Computed values

* Nb2AlC MAX phase (space group P63/mmc): optB86b-vdW modulus of elasticity in shear (isotropic) 117 GPa, Young's modulus of a randomly oriented polycrystal 289 GPa, isotropic Poisson's ratio 0.233, elastic stiffness c11 320 GPa, elastic stiffness c12 97.1 GPa, elastic stiffness c13 123 GPa [expt.: shear modulus = 117 GPa, Young's modulus = 286 GPa, Poisson's ratio = 0.21]
* monazite-type lead chromate: optB86b-vdW modulus of elasticity in shear (isotropic) 21.8 GPa, Young's modulus of a randomly oriented polycrystal 57.2 GPa, isotropic Poisson's ratio 0.313, elastic stiffness c11 111 GPa, elastic stiffness c12 23.5 GPa, elastic stiffness c13 32.2 GPa
* rock-salt terbium nitride: vdW-DF-cx modulus of elasticity in shear (isotropic) 129 GPa, Young's modulus of a randomly oriented polycrystal 310 GPa, isotropic Poisson's ratio 0.200, elastic stiffness c11 368 GPa, elastic stiffness c12 74.8 GPa, elastic stiffness c13 74.8 GPa
* hcp Tc (space group P63/mmc): vdW-DF3-opt2 modulus of elasticity in shear (isotropic) 144 GPa, Young's modulus of a randomly oriented polycrystal 375 GPa, isotropic Poisson's ratio 0.300, elastic stiffness c11 509 GPa, elastic stiffness c12 237 GPa, elastic stiffness c13 188 GPa [expt.: shear modulus = 123 GPa (hcp, polycrystal, 298 K), Young's modulus = 328 GPa (hcp, polycrystal, 78 K), Poisson's ratio = 0.31 (hcp)]